compound  case  method  remark  result
adsorbate-free Si(100) with buckled Si-Si dimers in a p(2×2) arrangement  C atom (in CHO2; bonded to H and 2 O) of reacted HCOOH (split into CHO2 (on Si) and H (on Si)), coverage 0.85 per nm²  HSE06 ΔSCF on r2SCAN+rVV10 geometries  not checked against measurements; other products may be lower; less sure, as electrons probably drifted into a level that the hole pulls down  C 1s CLS (ref. C bonded to H and 2 O in HCOOH gas) -2.59 eV
(101) surface of α-cristobalite SiO₂ with a single-silanol density of 4.9 nm⁻²  C atom (bonded to 3 H and C; one of 6 alike) of intact adsorbed La(iPrCp)3, coverage 0.61 per nm²  r2SCAN ΔSCF on r2SCAN+rVV10 geometries  not checked against measurements  core-level C 1s binding-energy shift (relative to C bonded to 3 H and C in gaseous La(iPrCp)3, 1.52 Å from its heavy neighbour) -0.43 eV; initial-state part of the C 1s shift (relative to C bonded to 3 H and C in gaseous La(iPrCp)3, 1.52 Å from its heavy neighbour) -0.05 eV; final-state (screening) part of the C 1s shift (relative to C bonded to 3 H and C in gaseous La(iPrCp)3, 1.52 Å from its heavy neighbour) -0.38 eV
TiN(111) slab capped by a complete O plane in place of the next N plane, with one O–H bond per three capping O atoms  C atom (bonded to 3 H and Ga; one of 3 alike) of intact adsorbed GaMe3, coverage 1.08 per nm²  r2SCAN ΔSCF on r2SCAN+rVV10 geometries  not checked against measurements; an idealized termination; the hole is probably overscreened in this small cell  shift in carbon 1s binding energy from that of carbon bonded to 3 H and Ga in trimethylgallium vapour, on adding the work function of the surface without the adsorbate -2.07 eV; final-state (screening) part of the C 1s shift (relative to C bonded to 3 H and Ga in gaseous GaMe3, after adding the adsorbate-free surface's work function) -1.46 eV
clean C54 TiSi₂(001) surface  C atom (in C5H5Co; bonded to H, 2 C and Co; one of 5 alike) of reacted CoCp(CO)2 (split into C5H5Co (on Si and Ti), CO (on Ti) and CO (on Si and Ti)), coverage 0.64 per nm²  PBEsol ΔSCF on r2SCAN+rVV10 geometries  not checked against measurements; the thin slab distorts; the surface is metastable, as it has a lower form; other products may be lower  core-level C 1s binding-energy shift (relative to C bonded to H, 2 C and Co in gaseous CoCp(CO)2, after adding the adsorbate-free surface's work function) -2.59 eV
Ru(0001), with a quarter layer of O in hcp hollows (2×2)  C atom (bonded to 2 O and C) of intact adsorbed CF3COOH, coverage 0.99 per nm²  RPBE ΔSCF on r2SCAN+rVV10 geometries  not checked against measurements  binding-energy shift ΔEB of the C 1s level from that of C bound to 2 O and one C in gaseous CF₃COOH after addition of the adsorbate-free surface's work function φ -3.55 eV
nitrided SiO₂/4H-SiC(112̄0)  C atom (bonded to 3 Si at 1.78 to 1.79 Å; 0.0 Å from the defect's centre; 0.7 Å into the 4H-SiC from the interface) at a C dangling bond (backed by three Si) (charge -1; 0.7 Å into the 4H-SiC from the interface) in a stack  HSE06 ΔSCF  atoms' shifts narrowly missed their lab check; one small model of the interface  ΔEB(C 1s) relative to the same atom in the defect-free system -2.51 eV
Mo(110), with half a layer of O in threefold hollows (2×1)  C atom (bonded to 3 H and N; C-N 1.48 Å; one of 5 alike) of intact adsorbed HfCp(NMe2)3, coverage 0.89 per nm²  r2SCAN ΔSCF on r2SCAN+rVV10 geometries  not checked against measurements; at best metastable, as a reacted form is lower  work-function-corrected C 1s BE shift (adsorbate-free surface Φ added) relative to C coordinated to 3 H and one N in tris(dimethylamino)cyclopentadienylhafnium vapor -0.49 eV; initial-state part of the C 1s shift (relative to C bonded to 3 H and N in gaseous HfCp(NMe2)3, after adding the adsorbate-free surface's work function) 1.55 eV; final-state (screening) part of the C 1s shift (relative to C bonded to 3 H and N in gaseous HfCp(NMe2)3, after adding the adsorbate-free surface's work function) -2.04 eV
α-alumina  C replacing O neighboring C replacing O, charge -2, atom: C with 4 Al at 1.86 to 2.20 Å and 1 C at 1.90 Å, part of the defect  r2SCAN ΔSCF  such values missed their lab check; less sure, as charge may have moved towards the hole  ΔEB(C 1s) relative to C_Al (q = +1) -12.27 eV; final-state contribution to the C 1s core-level shift relative to C on the Al site in charge state +1 -0.89 eV